formula, symmetry, functional, remark, energy of mixing from Fe5Co2Ni5 and Fe5Mn2Ni5 in the C2/m structure [meV/atom]
Fe5MnCoNi5, Cm, DFT-HSE06, doubtful: it includes the strain energy of another functional's geometry, -45.07